Computed values

When a Si_S center (site 4 of 6) in triclinic niobium trisulfide (1 in 24) is calculated with r2SCAN+rVV10, the substitutional energy is 2.9 eV.
When a La_Sr center (16-fold site) in Ag11Sr3 (space group C2/m, No. 12) (1 in 6) is calculated with optPBE-vdW (remark: doubtful: it includes the strain energy of another functional's geometry), the substitutional energy is 0.0 eV.
We ran DFT-PBEsol on Zn substituting for Sb in Rb3SbF6 (space group R3) (1 in 4) and found that its substitutional energy is 1.0 eV.
When P substituting for S in AgCuS (space group Cmcm) (1 in 8) is calculated with PET-MAD-S 1.6 (machine-learned potential), the substitutional energy is 0.9 eV.
We ran DFT-PBEsol on a Ga_Ge center (5-fold site) in ZrNi2Ge2 (space group P4/nmm, No. 129) (1 in 16) and found that its substitutional energy is 0.6 eV.
When Si substituting for As in UAs (space group Fm-3m) (1 in 16) is calculated with PET-OMat-S (machine-learned potential), the substitutional energy is 1.5 eV.
We ran TM on Cd substituting for Sn (site 1 of 3) in CaNb6Sn6 (space group P6/mmm) (1 in 12) (remark: doubtful: it includes the strain energy of another functional's geometry) and found that its substitutional energy is 1.8 eV.
When a Ga_Zn center (site 1 of 2) in Zn4Zr5Sc (space group P4/mmm, No. 123) (1 in 16) is calculated with DFT (r2SCAN), the substitutional energy is -0.6 eV.
When a Sb_Si center in Ni2LiSi (space group Fm-3m, No. 225) (1 in 8) is calculated with DFT (r2SCAN), the substitutional energy is 1.2 eV.
We ran SevenNet-0 (machine-learned potential) on a Be_Ni center in nickel carbide (space group R-3c, No. 167) (1 in 24) and found that its substitutional energy is 0.0 eV.
We ran SevenNet-0 (machine-learned potential) on a Ti_Co center in FeSi-type cobalt monosilicide (1 in 16) and found that its substitutional energy is 0.6 eV.
We ran MACE-MPA-0 (machine-learned potential) on a Nb_Ti center in AlTi3C (space group Pm-3m, No. 221) (1 in 24) and found that its substitutional energy is 0.5 eV.
We ran DFT-PBEsol on B substituting for C (next to 6 Ti) in Zr2WTi2C5 (space group R-3m) (1 in 20) and found that its substitutional energy is 0.9 eV.
We ran r2SCAN+rVV10 on Al substituting for Pb in Ra2PbTeO6 (space group Fm-3m) (1 in 4) (remark: doubtful) and found that its substitutional energy is -0.9 eV.
We ran hybrid DFT (HSE06) on a Si_C center in AlYCO (space group P6_3mc, No. 186) (1 in 8) and found that its substitutional energy is 1.6 eV.
When a Cl_S center in SnCsTe2S (space group P-1, No. 2) (1 in 6) is calculated with DFT-PBEsol, the substitutional energy is -0.6 eV.